{"formula": "gas-phase reaction Hf(OMe)4 + H2S → Hf(OMe)3(SH) + MeOH", "xc": "transition-state theory on CCSD(T)//PBE0-D3(BJ)", "remark": "not checked against measurements; the saddle lies below the separated products; the barrier from the reactants' complex may be much higher", "log10 of the rate per molecule in s⁻¹ under 100 Pa of the co-reactant (200 °C)": 0.8, "log10 of the rate per molecule in s⁻¹ under 100 Pa of the co-reactant (300 °C)": 1.3, "log10 of the rate per molecule in s⁻¹ under 100 Pa of the co-reactant (400 °C)": 1.6}